Computed values

At the PBEsol + Kubo-Greenwood level, Pt randomly substituted for Ru in RuAl (ruthenium aluminide) in Pm-3m (2.8 per 100 lattice sites, or 6% of the Ru sites, atoms at rest, averaged over directions) shows a residual resistivity of 4.1 μΩ cm and a residual resistivity per defect concentration of 1.4 μΩ cm per % of sites.
At the ωB97X-D3(BJ) level, the transition state of the gas-phase reaction CoCp2 + Si(OH)3(Si(OH)3) → Co(Si(OH)3)Cp + Si(OH)3(cyclo[CHCHCHCHCH]) (doublet path, step 1 of 2; second reactant: a molecular model of an oxygen vacancy, which is an Si-Si bond; surface modeled: silica) (remark: another of the model's groups binds in the highest saddle, which may lie too low) shows a net spin population on the first reactant's atoms of 0.93.
According to harmonic transition-state theory on RPBE//rev-vdW-DF2, the reaction MoCp2Cl2* → Mo(cyclo[CCHCHCHCH])CpCl2* + H* on Mo(110) precovered with 11.4 H per nm² (1.75 nm² cell) (remark: any barrier to entering the layer is left out; may be too fast, as any rise to the separated fragments isn't counted) has a log10 of the reaction probability per collision from the gas (300 °C, if the layer doesn't block it) of -10.3.
At the HSE06 level, Mg on Zr's site next to Nb on Zr's site in monoclinic ZrO2 in P21/c (charge -2, spin 1/2, about C1 symmetry, nucleus: Nb with 7 O at 1.99 to 2.28 Å, part of the defect and with the most spin) shows a net spin on the atom (in its Voronoi cell) of 0.758 electrons, a net s spin on the atom (in its PAW sphere) of 0.006 electrons, a net p spin on the atom (in its PAW sphere) of 0.006 electrons and a net d spin on the atom (in its PAW sphere) of 0.741 electrons.
At the r2SCAN level, an In atom (bonded to 6 O at 2.09 to 2.43 Å) in amorphous In-Zn oxide (In:Zn = 2:1) (defect-free, quenched sample 3) (remark: such values missed their lab check, which had only other elements; a learned potential made the glass) shows a quadrupole coupling C_Q of ¹¹⁵In of 300 MHz and a field-gradient asymmetry η of 0.43.
At the DD-RSH-CAM level, substitutional Re on the Hf site (Re_{Hf}) in 1T-hafnium disulfide shows a distance from the Re atom to its nearest neighbour, S (charge 0) of 2.45 Å, a displacement of the Re atom from the lattice site (charge 0) of 0.01 Å, a distance from the Re atom to its nearest neighbour, S (charge -1) of 2.45 Å and a displacement of the Re atom from the lattice site (charge -1) of 0.04 Å.
At the r2SCAN+rVV10 level, S on Se's site beside a vacancy of Se in the same plane in free-standing monolayer 2H-WSe2 (remark: such values missed their lab check) shows a transition level above valence band (0/-1) of 1.51 eV, a transition level below conduction band (0/-1) of 0.19 eV and a transition level relative to the vacuum level (0/-1) of -3.83 eV.
According to ωB97M-V//ωB97X-D3(BJ), the gas-phase DEA channel Co(CO)(NO)(py) + e⁻ → Co(CO)(NO)⁻ + py (py: pyridine) (remark: not checked against measurements; spin-contaminated) has a thermochemical threshold energy at 0 K of -0.24 eV.
At the binary-encounter-Bethe (BEB) theory on G0W0 levels//ωB97X-D3(BJ) level, gaseous InMe2(OtBu) (name: (tert-butoxo)dimethylindium) (remark: not checked against measurements) shows a total electron-impact ionization cross section at 10 eV of 0.204 Å², a total electron-impact ionization cross section at 12 eV of 0.956 Å², a total electron-impact ionization cross section at 15 eV of 3.37 Å², a total electron-impact ionization cross section at 20 eV of 8.93 Å², a total electron-impact ionization cross section at 30 eV of 16.8 Å² and a total electron-impact ionization cross section at 50 eV of 23.4 Å².
According to LDA, polar Pca2₁ Hf0.5Zr0.5O2 containing Ca on 6.25% of cation sites together with compensating O-site vacancies on 3.12% of O sites ((111) film at +2% biaxial strain, one quasi-random Hf15Zr15Ca2O62 cell, uniform polarization reversal with oxygen crossing the cation planes, through Pbcm) (remark: not checked against measurements) has a switching barrier of 151.7 meV per formula unit, an energy of the reversed state relative to the start, with the dopants left in place of 0.2 meV per formula unit and a spontaneous polarization (half the charge switched along c) of 67.3 μC/cm².
At the PBEsol level, the band of the Si-O stretch of O bonded to Hf and Si (mixed with the Hf-O stretch of O bonded to Hf and Si; one mode per cell) at the reacting site before the step Hf-O-H* + TiCl4 → Hf-O-TiCl3* + HCl (earlier: HfCl4 binds at O-H and loses Cl as HCl, then H2O replaces the grafted group's Cl with OH, releasing HCl (three times)) on α-cristobalite SiO2(101) with a single-silanol density of 4.9 nm⁻² (1.6 nm² cell) (remark: not checked against measurements) shows an infrared intensity (per cell, field normal to the surface) of 230 km/mol.
According to r2SCAN, an In atom (bonded to 6 O; 3.86 Å from the defect) at an O vacancy holding one H (charge -1; as H on metal; the missing O was bonded to 2 In and 2 Zn; nearest metals Zn at 1.7 Å, Zn at 2.0 Å, In at 2.1 Å, In at 2.1 Å and In at 3.1 Å) in amorphous In-Ga-Zn-O (In:Ga:Zn = 1:1:2) (remark: not checked against measurements; a learned potential made the glass; it may ionize in a larger cell; metals trap two of the electrons, and in HSE06 such forms are almost never as stable as charge +1; without the cell's charged background, about 0.2 eV higher per unit of positive charge; with the core hole its sign may differ) has an initial-state In 1s binding-energy shift (relative to its element's mean in the defect-free film) of 0.27 eV and an initial-state In 1s binding-energy shift (relative to the same atom without the defect) of -0.03 eV.
At the level of a mean-field microkinetic model on r2SCAN+rVV10//rev-vdW-DF2 (worse than guessing on published processes), Cu on Cu(111) by thermal ALD, Cu(P(CH3)3)(acac)/Al(CH3)3 (doses: 10 Pa for 2 s then 100 Pa for 10 s, with 5 s purges, acac: acetylacetonate) (remark: this model missed its lab check; the model has no sink for the precursor's carbon, so any that stays limits growth; unlimited, CVD-like growth from an endless supply of gas, with solid Al2O3 favoured; not yet steady) shows a net Cu growth per cycle (200 °C) of 140 atoms/nm².
At the RPBE on r2SCAN+rVV10 geometries level, single Sr atom on freestanding monolayer 1H-MoSe2 with one Mo and its six coordinating Se atoms removed (remark: the same calculation in r2SCAN+rVV10 missed its lab check; the empty opening is metastable) shows a binding energy (at its deepest site, against the free atom, positive if bound) of 4.67 eV, an energy relative to the free atom (at the transition state for passing through) of -4.16 eV, an energy relative to an adatom on the pristine sheet (at its deepest site) of -4.26 eV and an energy relative to an adatom on the pristine sheet (at the transition state for passing through) of -3.75 eV.
According to rev-vdW-DF2, free-standing 2H-MoSe2 monolayer with an adsorbed Mg atom (remark: such values missed their lab check) has a transition level above valence band (+2/+1) of -0.75 eV, a transition level below conduction band (+2/+1) of 2.25 eV, a transition level relative to the vacuum level (+2/+1) of -6.29 eV, a transition level above valence band (+1/0) of 0.49 eV, a transition level below conduction band (+1/0) of 1.00 eV and a transition level relative to the vacuum level (+1/0) of -5.04 eV.
At the r2SCAN level, Zn diffusion by exchange with a vacancy in V2AlC (vanadium aluminum carbide) in P63/mmc (on Al's site, paired with a vacancy of Al) (remark: this method missed its lab check; diffusion in real samples may be far faster) shows an activation energy of diffusion with equilibrium vacancies (against bulk Al) of 3.87 eV.